First-principles data

formula  space group  case  functional  work function φ [eV]
DyP5  P21/m, No. 11  (10-1) face, 2 P termination above DyP2  r²SCAN  4.99
U3Si2C2  I4/mmm, No. 139  (101) face, Si termination above C  r²SCAN  3.38
Y4PdAg2Ga  R-3m, No. 166  (10-11) face, Y termination above Ag, Y and Ga  r²SCAN  2.98
Ti2P  P-62m, No. 189  (11-20) face, Ti termination above 3 P  r²SCAN  3.90